Computed values

With r2SCAN+SOC, we obtain for Rh substituting for Ta (site 1 of 2) in 4Hb-TaS$_{2}$ (P6$_{3}$/mmc, no. 194) (sublattice concentration 1/12) (remark: doubtful: it includes the strain energy of another functional's geometry) a ΔE$_{sub}$ of 1.79 eV.

With DFT (PBEsol), we obtain for a (010)-oriented surface of TiTaMo$_{3}$ (Fmm2, no. 42) (9.1 Å thick film) a mean density of states in a window of roughly ±0.2 eV centred on E$_{F}$ of 1.011 states/eV per atom.

Calculations on ZnGa2Po2Te2 (C2) with DFT (r2SCAN) yield an effective mass of electrons of 0.07 m_e.

Calculations on Na substituting for La in rhombohedral perovskite LaNiO$_{3}$ (sublattice concentration 1/8) with DFT (PBEsol) yield a lattice parameter along the a axis of 5.380 Å, a length of lattice vector c of 12.93 Å, an average bond length at the dopant site (9 nearest neighbors) of 2.667 Å and a volumetric strain based on volume per atom of -1.186 %.

With SOGGA, we obtain for Hg substituting for Ga (site 1 of 3) in Zr$_{3}$Ga$_{5}$ (Cmcm, no. 63) (sublattice concentration 1/20) (remark: doubtful: it includes the strain energy of another functional's geometry) a ΔE$_{sub}$ of 0.92 eV.

Calculations on La2Cu3Ga6 (P-62m) with PET-OMat-S (machine-learned potential) yield a formation energy of -0.42 eV per atom.

Calculations on Ge substituting for Si (site 1 of 5) in VCo$_{2}$NiSi$_{5}$ (P3m1, no. 156) (sublattice concentration 1/20) with hybrid DFT (HSE06) yield a mean density of states in a window of roughly ±0.4 eV centred on E$_{F}$ of 0.178 states/eV per atom.

Calculations on Ir substituting for Be in zincblende BeTe (sublattice concentration 1/27) with DD-r2SCANH yield a calculated occupied-unoccupied gap of 1.213 eV, a total spin magnetic moment of the cell of 3 μB and a largest single-site spin moment (m$_{max}$) of 1.445 μB.

With hybrid DFT (HSE06), we obtain for a (100)-oriented surface of Ho$_{2}$SbO$_{2}$ (I4/mmm, no. 139) (3.8 Å thick film) a calculated bandgap energy of 0.00 eV.

Calculations on Ge substituting for Al (next to 12 Al) in AuAl$_{7}$ (Fm$\bar{3}$m, no. 225) (sublattice concentration 1/56) with AM05 (remark: doubtful) yield a mean density of states in a window of roughly ±0.4 eV centred on E$_{F}$ of 0.370 states/eV per atom.

With MACE-MPA-0 (machine-learned potential), we obtain for ScGa2AlN4 (Ama2) a Θ$_{D}$ (elastic) of 599.8 K.

Calculations on a (110)-oriented surface of Au$_{8}$Ge (I4/mmm, no. 139) (12.3 Å thick film) with DFT (r2SCAN) yield a WF of 4.92 eV.